Computed values

Formula & Space group & Case & Theory & Result \\
\hline
cubic HfTiMoNi & No. 216 & - & PBEsol & lowest ω$_{opt}$(Γ) (< 0 if imaginary) 173.5 cm⁻¹; electron-phonon coupling parameter 0.110; electron mean free path (EMFP) at 300 K 14.19 nm \\
rhombohedral CdSe & No. 160 & -3% axial strain along [1$\bar{1}$00] at fixed cross-section & PET-MAD-S 1.6 (machine-learned potential) & lowest ω$_{opt}$(Γ) (< 0 if imaginary) 21.99 cm⁻¹ \\
Ta6Ge2P & P-62m & - & PBEsol & lowest ω$_{opt}$(Γ) (< 0 if imaginary) 63.20 cm⁻¹ \\
tetragonal HfAlS & No. 129 & - & PBEsol & lowest ω$_{opt}$(Γ) (< 0 if imaginary) 86.02 cm⁻¹ \\